With hybrid DFT (HSE06), we obtain for monoclinic Rb₃Ta₂AsS₁₁ [Cc, #9] an enthalpy of formation of -0.94 eV per atom.

Calculations on Fe2P-type Pt₂Ge with MACE-MPA-0 (a learned potential that was trained on PBE), at its own relaxed structure and not DFT's yield an enthalpy of formation of -0.35 eV per atom.

With optB86b-vdW, we obtain for AlTi4N3 [P63/mmc] an enthalpy of formation of -1.64 eV per atom.

With DFT (PBEsol), we obtain for tetragonal Sr₂CdGe₂OS₆ [P4̄2₁m, #113] an enthalpy of formation of -1.25 eV per atom.